Simulation summary

## tetragonal TiHfSi (space group #139)
r²SCAN results
formation enthalpy: -0.76 eV per atom

## WVSiN (space group Pmm2)
AM05 results
remark: doubtful: it includes the strain energy of another functional's geometry
formation enthalpy: -0.38 eV per atom

## trigonal PdRb2F6 (space group #164)
r²SCAN results
formation enthalpy: -2.34 eV per atom

## trigonal Al3InAs4 (space group #156)
SevenNet-l3i5 (machine-learned potential) results
formation enthalpy: -0.41 eV per atom

## monoclinic HgCd2AsI3 (space group #6)
DFT-LDA results
formation enthalpy: -0.54 eV per atom

## monoclinic SrSeF6 (space group #12)
HSE results
formation enthalpy: -2.52 eV per atom

## orthorhombic InLa2Te (space group #63)
DFT-LDA results
remark: doubtful: it includes the strain energy of another functional's geometry
formation enthalpy: -1.02 eV per atom

## monoclinic Zn2PbRbCsS4 (space group #8)
DFT-LDA results
remark: doubtful: it includes the strain energy of another functional's geometry
formation enthalpy: -0.96 eV per atom